Computed values

compound, symmetry, system, method, remark, magnetic moment [Bohr magnetons per atom], lab value
MoReS4, No. 187, at a pressure of 1 GPa, DFT (LDA), -, 0.00, -
TiMn3O6, No. 146, -, DFT-PBE, -, 0.30, -
Sr2TiRuO6, No. 87, biaxially strained by +1.2% in the (001) plane, DFT-PBE, -, 0.20, -
Cu2CoSnS4, No. 42, biaxially strained by +1% in the (001) plane, SCAN, -, 0.00, -
Cu2CoSiS4, No. 121, -, HSEsol, -, 0.00, -
zircon-type EuVO4, -, -, DFT-r2SCAN, -, 1.00, -
Na11Ag3Fe2O9, P3, -, DFT-r2SCAN, -, 0.40, -
CsRbMnCl4, No. 107, ferromagnetic (110) planes stacked antiferromagnetically, DFT-PBE, -, 0.00, -
Mn2OSe, No. 166, at a pressure of 10 GPa, DFT-PBEsol, -, 1.92, -
Zr2VN3, No. 71, -, TPSS, -, 0.24, -
HfVSe4, -, 2D form, MS2, -, 0.20, -
VCoB3, No. 63, -, DFT-PBE, -, 0.00, -
hcp Co, P63/mmc, "+2% uniaxial strain along [0001], other dimensions held", DFT-PBEsol, -, 1.59, "unstrained Co (hcp, P63/mmc): saturation moment per atom 1.7 μB"
MnCoPt3Ni3, No. 99, -, DFT-PBEsol, -, 1.01, -
Mn3Co6Ga2Si, I4/mmm, -, PW91, -, 1.09, -
HFeO2, No. 63, -, DFT-PBEsol, -, 0.25, -
MnZn, No. 221, -, RPBE, -, 1.76, -
Bi2TiAlO6, No. 38, -, AM05, -, 0.00, -
CoFe, No. 166, -, DFT-PBE, -, 1.99, CoFe (Pm-3m): saturation moment per atom 2.5 μB (0 K)
ScBi2FeO6, R3, "+2% biaxial strain in the (0001) plane, other dimensions held", DFT-PBEsol, not the ground state, 0.50, -
Sb2RuAlO6, No. 12, -, DFT-PBE, -, 0.05, -
NaMgNiF6, No. 163, -, DFT-r2SCAN, -, 0.00, -
PdPtNi, No. 156, -, r2SCAN+rVV10, -, 0.56, -
Pr2CoTiO6, Fm-3m, -, DFT-r2SCAN, -, 0.50, -
Mn6AuGaC2, No. 123, "+1% biaxial strain parallel to (100), zero out-of-plane strain", PW91, -, 1.51, -
CsNa7Fe2O6, No. 12, -, PBE+U, -, 0.50, -
Fe2Ni5, C2/m, +4.5% biaxial strain in the (001) plane, revPBE, -, 1.22, -
MgVPCl, No. 123, biaxially strained by -0.75% in the (001) plane, DFT-PBE, -, 0.00, -
Ba2LaIrO6, R-3, -, PW91, -, 0.20, -
MgMnS2, No. 115, -, DFT-HSE06, -, 0.00, -
TiGe, No. 166, same cell size and shape as PbGe, DFT (LDA), -, 0.39, -
Ru3NiGe6, No. 116, -, DFT-PBE, -, 0.00, -